- CuNbO3 in #148: r²SCAN (remark: doubtful) mean interatomic distance between niobium and its 3 nearest neighbouring atoms 1.920 Å
- Ta3Nb2VN3 in #8: r²SCAN mean interatomic distance between niobium and its 3 nearest neighbouring atoms 2.173 Å, mean interatomic distance between vanadium and its 3 nearest neighbouring atoms 2.068 Å